DFT results

Q: What does PBE give for ordered Na0.75Li0.25F (Pm-3m) (remark: doubtful: the cell and its end members may not have kept one structure)?
A: The mixing enthalpy with respect to Fm-3m LiF and Fm-3m NaF is 46.10 meV per atom.